r2SCAN+rVV10 gives Fr4RaSr2CaBi4 (Pmn21) a bulk modulus B0 of 19 GPa.
r2SCAN+U gives Cu2NiO4 (C2/c) a bulk modulus B0 of 147 GPa.
r2SCAN+U predicts that CrTiO4 (I41md) has a bulk modulus B0 of 241 GPa.
DFT (r2SCAN) gives Hf20Zr6CoC27 (Fm-3m) a bulk modulus B0 of 240 GPa.
r2SCAN+rVV10 predicts that Nb2Te3 (C2/m) has a bulk modulus B0 of 55 GPa.
r2SCAN+rVV10 gives Mo(NH3)4O(OH)·2H2O (Cm) a bulk modulus B0 of 26 GPa.
DFT (r2SCAN) predicts that ZrCrSi (P-62m) has a bulk modulus B0 of 138 GPa.
DFT (r2SCAN) gives CoAl3 (C2/m) a bulk modulus B0 of 131 GPa.
DFT (r2SCAN) predicts that WCoBe (Cmcm) has a bulk modulus B0 of 241 GPa.
DFT (r2SCAN) predicts that NiPd2Zn (I4/mmm) has a bulk modulus B0 of 173 GPa.
DFT (r2SCAN) gives AlPO4 (Imma) a bulk modulus B0 of 183 GPa. As measured, AlPO4 (α-quartz type, P3121) has a bulk modulus of 29.3 GPa (298 K, adiabatic, Hill average from single-crystal constants, ultrasonic pulse).
DFT (r2SCAN) gives La7Zr5Os3O28 (R-3m) a bulk modulus B0 of 157 GPa.
DFT (r2SCAN) gives Li2Pt5Al (Immm) a bulk modulus B0 of 187 GPa.
r2SCAN+rVV10 gives MoP2S2 (P-3m1) a bulk modulus B0 of 46 GPa.
r2SCAN+D4 predicts that PoTe2 (P-3m1) has a bulk modulus B0 of 23 GPa.
DFT (r2SCAN) predicts that Th4Mn2Ni8Be3Si3As4N4 (I4/mmm) has a bulk modulus B0 of 108 GPa.
r2SCAN+rVV10 gives Sr2CdO3 (P-3m1) a bulk modulus B0 of 112 GPa.
DFT (PBEsol) predicts that MgAu3Al5 (Imm2) has a bulk modulus B0 of 103 GPa.
DFT (r2SCAN) predicts that Hf3Fe2CuSn3 (P-62m) has a bulk modulus B0 of 124 GPa.
r2SCAN+U gives Co2F7 (C2/c) a bulk modulus B0 of 24 GPa.
DFT (r2SCAN) predicts that Ti3Ru4Sb2 (R3m) has a bulk modulus B0 of 198 GPa.
r2SCAN+U predicts that Fe3GaO6 (Pna21) has a bulk modulus B0 of 189 GPa.
DFT (r2SCAN) gives Ta4Nb2Mn7 (R-3m) a bulk modulus B0 of 133 GPa.
DFT (r2SCAN) gives CoAl(B3O7)(OH) (Pna21) a bulk modulus B0 of 36 GPa.